Simulation summary

r2SCAN+rVV10 with HSE06 band edges run on Ge₂TeSe (R3m, No. 160), hydrogen at an interstitial site, in the growth that favours it most finished: defect formation energy with E_F halfway between the VBM and CBM = 0.68 eV
r2SCAN with HSE06 band edges run on rhombohedral DyOF, substitutional thulium on the dysprosium site, in the growth that favours it most (remark: further charges may be stable) finished: defect formation energy of the 0 charge state for E_F at the valence band edge = 0.06 eV